Simulation summary

GeNi₂Pt₂Si₃ (space group Pm) by AM05 => heat of formation -0.6 eV per atom